## hydrogenated amorphous SiCN with 39 atomic percent hydrogen (simulated as Si₃₆N₂₂C₂₈H₅₄), reaction Si-H + NH3 → Si-NH2 + H2 of one molecule with one Si-H bond, lowest value found among bonds of this type
PBE0-D3(BJ) on r²SCAN+rVV10 geometries results
remark: barely checked against measurements; the glass is a bond-switching model; probably about 0.2 eV too low, to judge by coupled cluster on molecules
reaction barrier measured from the free molecule and the empty glass: 0.83 eV

## Si substituting for Sc at the Al₃Sc(111)/N-terminated TiN(111) coincidence interface, Γ = 1/0.87 atoms/nm², 1:4 interface supercell, twisted by 0°, TiN lattice strained -3.4% and -3.4%
r²SCAN results
remark: this method missed its lab check; an idealized interface, with no sites tried inside the TiN; the conductor would break within itself first
effect of solute on work of separation, per solute atom, Rice-Wang (positive = cohesion-enhancing, negative = embrittling), Al₃Sc-side fracture surface carrying the solute: -0.19 eV
change in work of separation per unit area, solute on the Al₃Sc fracture surface: -0.04 J/m^2

## dissociative attachment process e + SiHFBr → F⁻ + SiHBr in the gas phase
PBE0-D3(BJ)//ωB97X-D3(BJ) results
remark: not checked against measurements
0 K thermochemical limit for the reaction: 1.88 eV

## Si diffusion along the Σ5 (310)[001] symmetric tilt grain boundary in fcc Cu
RPBE results
remark: the same calculation in r2SCAN missed its lab check
energy of substitutional Si above the most favourable Si configuration there: 0.00 eV
energy of the Si_Cu–v_Cu pair above the most favourable Si configuration there: 0.42 eV
relative energy of the Si interstitial or interstitialcy, referenced to the most stable Si state there: 0.12 eV

## aqueous [AsO2(H3SiO4)(OH)]⁻, tetrahedral, singlet, ligand bound by 1 O, protonated at O ×3; ligand, in any protonation state: silicate
B3LYP-D4/C-PCM with no outer waters results
O-H bond distance (most positive H): 0.969 Å
zero-point energy correction: 177.0 kJ mol⁻¹
coordination number of the As center: 4

## gas-phase dissociation BH2(NHMe)⁺ → BH2⁺ + NHMe
ωB97M-V//ωB97X-D3(BJ) results
remark: not checked against measurements
dissociation energy D_0: 4.34 eV

## aqueous cleavage of the Si-N bond of Si(OH)3-NH2 (a cluster model of silicon nitride) by NH2OH (by its O), associative pathway, 3 additional explicit waters, etchant concentration 1 mol/L
PBE0-D3(BJ)/SMD//B3LYP-D4 results
remark: this method missed its lab check; ωB97M-V's Si-N barriers are far below those from measured etch rates
ΔG‡ at 25 °C (maximum rise in G from the reactants or any prior minimum): 46.1 kJ mol⁻¹
log10 k (Eyring, per bond, k in s⁻¹, 25 °C, 1 M etchant): 4.7

## bare Co(0001) slab, reaction Hf(NMe2)4 → C8H23HfN4* + H* (by C-H scission; Hf(NMe2)4 = tetrakis(dimethylamido)hafnium) at a full inhibitor layer of acetic acid (bound by AcOH → C2H3O2* + ½ H2; 6.8 per nm²), less one molecule per cell,, lateral cell area: 1.47 nm²
r²SCAN+rVV10 results
remark: an unconfirmed saddle
transition-state Bader charge of the reacting C atom: 0.50 e
transition-state Bader charge of the reacting H atom: -0.28 e

## bare monoclinic HfO₂(1̄11) substrate, ordered monolayer of the phosphonic acid C2H7O3P (R-PO(OH)2 → RPO3H* + H*, R = ethyl, H* on a surface anion), grafting density 4.58 molecules/nm², 2 per simulation cell
optB88-vdW on rev-vdW-DF2 geometries results
remark: this kind of calculation missed its lab check; such changes were mostly too negative; a proton has passed between the heads, so the equation gives their average form
WF shift vs. uncoated substrate (flat-band vacuum-level step): -1.35 eV

## cleavage of hydrogen from surface-bound CH₃NH, with CH₂NH and H both staying adsorbed, on tetragonal WSi₂(112) terminated by silicon
rev-vdW-DF2 results
C-H bond length in the transition state (breaking bond): 1.80 Å
magnitude of the TS imaginary frequency with the slab atoms held fixed: 638 cm-1
net adsorbate charge at the transition state from Bader analysis: -0.79 e
E_ZPE(TS) − E_ZPE(IS): -0.14 eV

## surface reaction H₂O_ads → OH_ads + H_ads on Mo(110) with 2.7 × 10¹⁴ cm⁻² of preadsorbed CH₂CHCH₂, simulation cell of 1.12 nm² in the surface plane
harmonic transition-state theory on RPBE//rev-vdW-DF2 results
remark: any barrier to entering the layer is left out
log10 of the probability of reaction per impinging gas molecule at 300 °C, provided the layer does not block it: -4.6

## SiGe (space group F-43m) doped with 8.7×10²⁰ cm⁻³ P occupying 3.7% of the Ge sublattice, long-range-ordered alloy, regularly spaced neutral dopants, constrained to the pristine r2SCAN cell, no SO coupling
LAK on r²SCAN geometries results
remark: the same calculation in HSE06 missed its lab check
computed change in the gap between the host-like VBM and CBM on doping: -0.018 eV

## rock-salt MgO with 4 Be for Mg in 16 formula units, lowest arrangement found, stress-free
GGA-PBEsol results
remark: not checked against measurements
energy with respect to 0.75 rock-salt MgO + 0.25 wurtzite BeO: 242.5 meV per formula unit

## CF₄ on β-Si₃N₄(0001) with 6.0 F and 6.0 NH per nm², 0.67 intact molecules per nm²
r²SCAN+rVV10 results
shortest nonbonded F···H distance between adsorbate F and surface H: 2.31 Å
largest change in C-F bond length on adsorption: 0.012 Å

## (2×2)-O_fcc/Ir(111) at θ_O = 0.25, surface Ir atom (bonded to 9 Ir, and to O of the adsorbate; 1.2 Å below the adsorbate-free surface's top heavy atom; one of 2 alike) beside reacted Si(OEt)4 (split into C6H15O3Si (on Ir and O) and C2H5O (on Ir)), at a coverage of 0.98/nm²
r²SCAN+rVV10 results
remark: other products may be lower
Ir-Ir bond length (min): 2.66 Å
maximum Ir–Ir bond length: 2.79 Å
Ir–O bond length to the adsorbate: 2.20 Å

## substitutional P on the Ni site 3.8 Å below the Ni-terminated δ-Ni₂Si(100) surface, lattice parameters b < a < c, P moves off the lattice site on relaxation
r²SCAN+rVV10 on rescaled rev-vdW-DF2 geometries results
remark: the same calculation in rev-vdW-DF2 missed its lab check on pure metals; the clean slab may be magnetic
incorporation energy of P in place of Ni (P supplied by gaseous PH₃ minus 3/2 H₂, removed atom added to the ferromagnetic Ni crystal): 0.63 eV

## reaction Ti(cyclo[CCHCHCHCHCH])* → Ti* + cyclo[CCHCHCHCHCH]* on Si-terminated TiSi(210) (axes b < c < a)
optB88-vdW//rev-vdW-DF2 results
remark: the same calculation in rev-vdW-DF2 missed its lab check
activation energy from the adsorbed reactant: 1.98 eV

## bare (110) face of RuAl, Si atom (bonded to 3 H and Cl) of intact adsorbed SiH3Cl, at a coverage of 1.00/nm²
r²SCAN ΔSCF on r²SCAN+rVV10 geometries results
remark: not checked against measurements; at best metastable, as a reacted form is lower
ΔBE(Si 2p3/2) vs. Si bonded to 3 H and Cl in SiH₃Cl(g) (adsorbate-free surface work function added): -1.67 eV
initial-state part of the Si 2p3/2 shift (relative to Si bonded to 3 H and Cl in gaseous SiH3Cl, after adding the adsorbate-free surface's work function): 0.82 eV
final-state (screening) part of the Si 2p3/2 shift (relative to Si bonded to 3 H and Cl in gaseous SiH3Cl, after adding the adsorbate-free surface's work function): -2.49 eV

## corundum (Al₂O₃), substitutional Sb impurity at the Al site (Sb_Al), charge state +2
r²SCAN + T-matrix results
remark: not checked against measurements; the defect's scattering is probably a little low; a weak resonance can come from the cell's size
resonant frequency of phonon–defect scattering: 4.9 THz

## methylated amorphous SiO₂ with 2.8 Si-CH₃/nm² and 1.4 OH/nm² (model of SiOCH), reaction O-H* + B2H6 → O-BH2* + BH3* + H2 (with further changes of bonds), lateral cell area: 1.45 nm²
optB88-vdW//r²SCAN+rVV10 results
remark: not checked against measurements; one patch of a glass that a learned potential made; the slab may have a lower form
net reaction energy with reactants and products at infinite separation and the surface annealed: -0.13 eV

## bare Ru(0001) slab, reaction HfI4 → HfI3* + I* at a full inhibitor layer of butanal (bound by butanal → C4H7O* + ½ H2; 3.8 per nm²), lateral cell area: 1.57 nm²
r²SCAN+rVV10 results
remark: the inhibitors move aside, over an unknown barrier
transition-state Bader charge of the reacting Ru atom: 0.02 e
transition-state Bader charge of the reacting Hf atom: 2.29 e
transition-state Bader charge of the reacting I atom: -0.30 e

## reconstructed clean β-Ga₂O₃(010) surface after replacement of 5.1 O atoms per nm² with 2 Cl each, lateral cell area of 1.37 nm²
r²SCAN+rVV10 results
remark: a rebuilt layer, which a real surface needn't reach
mean net atomic charge (Bader) before modification, surface Ga that gains 1 added Cl neighbours: 1.96 e
mean Bader charge of surface Ga bonded to 1 added Cl, after modification: 1.93 e
starting mean length of the surviving Ga–O back bonds at surface Ga to which 1 added Cl will be bonded: 1.939 Å
mean interatomic distance along intact Ga–O back bonds in the modified surface, for surface Ga binding 1 added Cl: 1.898 Å

## gaseous SiF4(PMe3), name: tetrafluoro(trimethylphosphine)silicon
PBE0-D3(BJ)//ωB97X-D3(BJ) results
remark: not checked against measurements; the ion is at best metastable
VDE of the anionic complex of weakly interacting fragments: 2.67 eV

## diamond cubic Si, substitutional N dopant complexed with a substitutional Zn dopant (N_Si–Zn_Si), charge 0, spin 1/2, about Cs symmetry, nucleus: Si with 3 Si at 2.33 to 2.36 Å and 1 Zn at 2.39 Å, 3.87 Å from the atom with the most spin
HSE06 results
Voronoi atomic spin population ρ: 0.005 electrons
s-orbital spin population in the atom's PAW sphere: -0.001 electrons
atomic d spin population ρ_d (PAW sphere): 0.002 electrons

## one Mg atom on free-standing monolayer 1H-WSe2 with O in place of one Se of the upper face
rev-vdW-DF2 on r²SCAN+rVV10 geometries results
remark: the same calculation in r2SCAN+rVV10 missed its lab check
depth of the deepest binding site below the free-atom energy (positive if bound): 0.79 eV
E_TS (through-sheet penetration, free atom = 0): 3.87 eV
ΔE_min (ref. adatom on pristine sheet): -0.54 eV
transition-state energy for passing through the sheet, relative to an adatom on the pristine sheet: 4.13 eV

## amorphous InGaZnO4, H atom (of a hydroxyl; nearest O at 1.003 and 1.52 Å; its O has Ga at 1.83 Å (which has 4 O), Zn at 1.97 Å (4 O)) at interstitial H (charge -1; as a hydroxyl; nearest metals Zn at 2.4 Å, Ga at 2.5 Å, Ga at 2.5 Å, In at 2.7 Å and Zn at 3.2 Å)
LAK on r²SCAN geometries results
remark: such values missed their lab check, which had only other elements; a learned potential made the glass; metals trap two of the electrons, and in HSE06 such forms are almost never as stable as charge +1; includes a lasting rearrangement of the glass
²H quadrupole coupling constant C_Q: 0.177 MHz
electric field gradient asymmetry parameter: 0.06

## cubic BAs, substitutional In impurity at the B site (In_B), charge q = 0, n_def = 1×10²⁰ cm⁻³
r²SCAN + T-matrix and Boltzmann transport results
remark: this method missed its lab check
lattice thermal conductivity κ_L at 300 K in the mass-only approximation for defect scattering: 148 W/m-K
κ_L (300 K, defect IFC perturbation only): 174 W/m-K

## gas-phase dissociative ionization e⁻ + GeMe2F → GeMeF⁺ + CH3 + 2 e⁻
PBE0-D3(BJ)//ωB97X-D3(BJ) results
remark: not checked against measurements
0 K thermochemical limit for the reaction: 10.63 eV

## 4H-SiC, Au interstitial (Auᵢ), total spin moment of 1 μB in the 0 charge state and 0 μB in the -1 charge state, with a metastable structure in the 0 charge state
r²SCAN results
remark: one charge is never the lowest (negative U); such energies were too low in their lab check
vertical emission energy for radiative electron capture at charge state 0: 0.36 eV
vertical absorption energy for exciting an electron from the defect at charge -1 to the conduction band: 1.23 eV
E_em^vert (h⁺ capture, initial q = -1): 1.37 eV
vertical optical transition energy for hole ionization at q = 0: 2.25 eV

## polar Pca2₁ phase of HfO₂ with 6.25 cat.% Nb and N on 3.12% of anion sites, fully relaxed Hf₃₀Nb₂O₆₂N₂ supercell, one special quasi-random structure
r²SCAN+rVV10 results
effective coordination number of N: 3.4
average bond length of N: 2.080 Å

## α-Ta, substitutional Cu dopant complexed with a monovacancy (Cu_Ta–v_Ta), lowest-energy state along the hop path
RPBE results
remark: the same calculation in PBEsol missed its lab check
Ω_rel: -13.8 Å³

## the gas-phase reaction Ge(NEt2)4 + HF → GeF(NEt2)3 + HNEt2
ωB97M-V//PBE0-D3(BJ) results
remark: not checked against measurements
enthalpy of reaction at 298 K: -68.9 kJ mol⁻¹
Gibbs free energy of reaction at 298 K and 1 bar: -88 kJ mol⁻¹
Gibbs free energy of reaction at 500 K and 1 bar: -100 kJ mol⁻¹
Gibbs free energy of reaction at 700 K and 1 bar: -111 kJ mol⁻¹